DFT results

PBEsol gives the (100) surface of Cd2HgTe3 (space group Pmn21) (9.2 Å film) a calculated lowest direct bandgap of 1.113 eV.